DFT results

We ran PBE on tetragonal Ni₃Pd₂ (I4/mmm, #139) and found that its net magnetic moment μ is 0.51 μ_B/atom.
We ran r2SCAN+SOC on rhombohedral YKF₄ (R3̄m, #166) and found that its ΔEf is -4.00 eV per atom.
When the (10-10) surface of HfTiC2 (R-3m) (4.6 Å film) is calculated with PBEsol, the electronic density of states near the Fermi level (within about 0.2 eV) is 0.794 states/eV per atom.
In experiments on GeS (Pnma), the formation enthalpy is -69 kJ/mol (298 K). We ran rev-vdW-DF2 on orthorhombic GeS (Pnma, #62) and found that its ΔEf is -0.39 eV per atom.
We ran vdW-DF-cx on monoclinic SnZrSe₄ (P2/m, #10) (remark: doubtful: it includes the strain energy of another functional's geometry) and found that its ΔEf is -0.81 eV per atom.
We ran PET-OMat-S (machine-learned potential) on a neutral C vacancy defect (VC) in trigonal Ti₃CN₂ (P3̄m1, #164) (24-atom supercell, referenced to the pure elements) and found that its formation energy is 1.05 eV.
We ran WC on a Ga-on-Ge substitution (GaGe) in orthorhombic ordered PtGe₀.₅Si₀.₅ (Pmn2₁, #31) (25% Ga doping) and found that its electronic density of states near the Fermi level (within about 0.4 eV) is 0.243 states/eV per atom.
As measured, bulk Pd (Fm-3m) has a band gap of 0 eV (a metal, no gap). We ran PBEsol on the (001) surface of Pd (Fm-3m) (3.9 Å film) and found that its calculated band gap Eg is 0.00 eV.
When the (11-20) surface of MgZnO2 (P3m1) (9.8 Å film) is calculated with HSE06@PBE, the electron affinity (EA) is 3.30 eV.
We ran r2SCAN on the (112̄0) surface plane of trigonal Ga₂CO (P3m1, #156) (film thickness 10.0 Å) (remark: doubtful: it includes the strain energy of another functional's geometry) and found that its surface energy γ is 1.15 J/m².
We ran PBE on a neutral Y-on-Zn antisite in YZnAsO (P4/nmm) (32-atom cell) and found that its avg. 1NN radial relaxation around the defect (+ outward, − inward) is 0.127 Å and its largest displacement magnitude among host-lattice atoms is 0.198 Å.
We ran PBEsol on cubic SnZr₃C₄ (P4̄3m, #215) and found that its B0 is 144 GPa.